Calculated properties

Formula & Space group & Functional & Result \\
\hline
Na2MoReO6 & P21/c & r²SCAN+U & Mo quadrupolar coupling magnitude 0.315 MHz; max. NQR freq. (Mo) 0.091 MHz; main component V$_{zz}$ of the EFG tensor at Re -1.36 ×10²¹ V/m²; EFG asymmetry parameter η at the Re site 0.58; Re quadrupolar coupling magnitude 63.6 MHz; max. NQR freq. (Re) 18.1 MHz \\
KSrMoCl$_{6}$ & P$\bar{3}$1c, no. 163 & r²SCAN+U+rVV10 & Sr quadrupolar coupling magnitude 27.0 MHz; max. NQR freq. (Sr) 4.50 MHz; main component V$_{zz}$ of the EFG tensor at Mo -0.26 ×10²¹ V/m²; EFG asymmetry parameter η at the Mo site 0.00; Mo quadrupolar coupling magnitude 0.140 MHz; max. NQR freq. (Mo) 0.042 MHz \\
ErCu(TeO3)2Br & P21/c & r²SCAN+U & Br quadrupolar coupling magnitude 38.6 MHz; max. NQR freq. (Br) 20.8 MHz \\
La$_{4}$PdZn & F$\bar{4}$3m, no. 216 & r2SCAN & Zn quadrupolar coupling magnitude 3.46 MHz; max. NQR freq. (Zn) 1.04 MHz \\
CsRbPdI$_{4}$ & Pmmm, no. 47 & r²SCAN+rVV10 & Rb quadrupolar coupling magnitude 4.20 MHz; max. NQR freq. (Rb) 2.31 MHz; main component V$_{zz}$ of the EFG tensor at I 53.7 ×10²¹ V/m²; EFG asymmetry parameter η at the I site 0.18; I quadrupolar coupling magnitude 893 MHz; max. NQR freq. (I) 266 MHz \\
LaPt$_{2}$In & P6$_{3}$/mmc, no. 194 & r2SCAN & In quadrupolar coupling magnitude 311 MHz; max. NQR freq. (In) 51.8 MHz \\
C$_{12}$H$_{10}$Br$_{6}$CuN$_{2}$O$_{2}$ & P2$_{1}$/c, no. 14 & r²SCAN+rVV10 & Cu quadrupolar coupling magnitude 25.2 MHz; max. NQR freq. (Cu) 13.3 MHz; main component V$_{zz}$ of the EFG tensor at O 13.9 ×10²¹ V/m²; EFG asymmetry parameter η at the O site 0.84; O quadrupolar coupling magnitude 8.58 MHz; max. NQR freq. (O) 2.33 MHz \\
KLiRhF$_{5}$ & C2/c, no. 15 & r2SCAN & Li quadrupolar coupling magnitude 0.051 MHz; max. NQR freq. (Li) 0.027 MHz; main component V$_{zz}$ of the EFG tensor at Rh 4.74 ×10²¹ V/m²; EFG asymmetry parameter η at the Rh site 0.95 \\